BaAu8Cu4 [C2/m], neutral Au vacancy (14-fold site), 26-atom cell, from the pure elements by GGA-PBEsol → E_form 0.69 eV
Mo7WN4 [#25], neutral molybdenum vacancy (site 4 of 7), 24-atom supercell by r2SCAN meta-GGA → near-Fermi-level density of states (DOS, window half-width ≈ 0.4 eV) 0.535 states/eV per atom
CrHfCN [Cm], V substituting for Cr, 1 in 8 by N12 (remark: doubtful: the moment doesn't fit the electron count, so bands are partly filled on this k-mesh) → total spin moment per cell 1.469 Bohr magnetons, largest on-site spin moment 2.088 Bohr magnetons
WY3O7 [#20], substitutional sulfur impurity at the oxygen site (site 2 of 5), on 1 of 28 sublattice sites by r2SCAN meta-GGA → substitution energy E_sub 4.11 eV